## IrTaNbO7 in P21/c
r2SCAN+rVV10 results
formation energy from the elements: -2.40 eV atom⁻¹